compound	symmetry	system	method	remark	defect formation energy [eV]
triclinic TlBi<sub>2</sub>Cl<sub>7</sub>	#2	neutral V<sub>Cl</sub> defect (site 5 of 7), relative to the pure elements, supercell of 40 atoms	PBEsol	-	2.73
monoclinic Pd<sub>7</sub>Cu<sub>3</sub>	#12	neutral H<sub>i</sub> defect, 30-atom supercell, Pd-rich conditions	r²SCAN+D3(BJ)	-	-0.04
tetragonal Y<sub>4</sub>AuAg<sub>3</sub>	#123	neutral Y<sub>i</sub> defect, relative to the pure elements, supercell of 32 atoms	r²SCAN	-	3.50
triclinic ordered Sn<sub>0.6</sub>Ge<sub>0.4</sub>Se<sub>2</sub>	#2	neutral V<sub>Se</sub> defect (site 4 of 5), relative to the pure elements, supercell of 30 atoms	optB88-vdW	doubtful: it includes the strain energy of another functional's geometry	0.71